compound & space group & method & result \\
\hline
Fe2NbZr & #123 & rMS-RPBEl & energy of formation -0.15 eV/atom \\
TaTiC2 & Pmmn & r²SCAN & volume 10.7 Å³/atom \\